When a Zn atom (bonded to 4 O; 3.48 Å from the defect) at an O vacancy holding one H (charge +1; as H on metal; the missing O was bonded to 3 In; nearest metals In at 2.0 Å, In at 2.1 Å, In at 2.3 Å, Zn at 3.1 Å and In at 3.1 Å) in glassy InGaZnO4 is calculated with DFT (r2SCAN) (remark: not checked against measurements; a learned potential made the glass; without the cell's charged background, about 0.2 eV higher per unit of positive charge; with the core hole its sign may differ), the Zn 1s BE shift (initial state only) vs. mean Zn BE of the defect-free film is 0.41 eV and the Zn 1s BE shift (initial state only, same atom, defective minus pristine) is -0.07 eV.